Calculations on amorphous Si73Sc27 oxynitride with 36% N with r2SCAN (remark: a learned potential made the glass) yield an energy of formation of -2.368 eV per atom.
With r2SCAN+rVV10, we obtain for amorphous Al73La19Si8 oxynitride with 50% N (remark: a learned potential made the glass) a density (d) of 3.991 g cm⁻³, an E-modulus of 153 GPa, an average cation coordination of 4.63, an average nearest-neighbor bond length of 2.046 Å and a formation energy E_f of -2.31 eV per atom.
Calculations on amorphous Si72Ta28 oxynitride with 40% N with HSE06 (remark: a learned potential made the glass) yield a calculated gap with tail states of 3.00 eV.
Calculations on amorphous Ta22.9Zr5.4Bi1.5O70.2 with r2SCAN (remark: a learned potential made the glass) yield a static dielectric constant ε0 of 21.1.
With r2SCAN with HSE06's shift, we obtain for amorphous AsSbTe (atomic ratio As:Sb:Te = 22:40:38) (remark: a learned potential made the glass; this method failed a lab check: Tauc gap, between like materials) a calculated Tauc bandgap Eg of 0.567 eV.
Calculations on amorphous Hf–Zr–Al–Si–O–N (13.2 at.% Hf, 10.9 at.% Zr, 7.5 at.% Al, 6 at.% Si, 43.6 at.% O and 18.7 at.% N) with r2SCAN (remark: a learned potential made the glass) yield a static dielectric constant ε0 of 17.2.
Calculations on amorphous SnGeSe (atomic ratio Sn:Ge:Se = 10:16:74) with r2SCAN+rVV10 (remark: a learned potential made the glass) yield a density (d) of 4.384 g cm⁻³, an E-modulus of 14.7 GPa, an average number of nearest neighbors per atom of 2.52, an average nearest-neighbor bond length of 2.435 Å and a formation energy E_f of -0.174 eV per atom.
Calculations on amorphous Si58Mg29Y13 oxide with r2SCAN with HSE06's shift (remark: a learned potential made the glass) yield a calculated Tauc bandgap Eg of 6.43 eV and a n at 633 nm of 1.616.
Calculations on amorphous Al26.6Ca11.2Si3.7O58.5 with r2SCAN with HSE06's shift (remark: a learned potential made the glass) yield a calculated Tauc bandgap Eg of 5.62 eV and a n at 633 nm of 1.657.
With r2SCAN with HSE06's shift, we obtain for amorphous Ge35Sb29Se36 (remark: a learned potential made the glass; this method failed a lab check: Tauc gap, between like materials) a calculated Tauc bandgap Eg of 0.491 eV.
Calculations on amorphous Si58La37Ti5 oxide with HSE06 (remark: a learned potential made the glass) yield a calculated gap with tail states of 5.36 eV.
With r2SCAN+rVV10, we obtain for amorphous Zr23Ti10.3O66.7 (remark: a learned potential made the glass) a density (d) of 5.031 g cm⁻³, an E-modulus of 142 GPa, an average cation coordination of 6.32, an average nearest-neighbor bond length of 2.082 Å and a formation energy E_f of -3.55 eV per atom.
With HSE06, we obtain for amorphous GeAsTe (atomic ratio Ge:As:Te = 16:24:60) (remark: a learned potential made the glass) a calculated band gap excluding tail states of 1.34 eV.
With r2SCAN, we obtain for amorphous Zr–La–Hf–O–N (24.2 at.% Zr, 9.5 at.% La, 6 at.% Hf, 31.3 at.% O and 28.9 at.% N) (remark: a learned potential made the glass) a static dielectric constant ε0 of 27.0.
With r2SCAN+rVV10, we obtain for amorphous Sb14Te86 (remark: a learned potential made the glass) a density (d) of 5.804 g cm⁻³.
With r2SCAN+rVV10, we obtain for amorphous Nb21.4La10.1O68.6 (remark: a learned potential made the glass) a density (d) of 5.035 g cm⁻³, an E-modulus of 71.1 GPa, an average cation coordination of 6.23, an average nearest-neighbor bond length of 2.171 Å and a formation energy E_f of -3.17 eV per atom.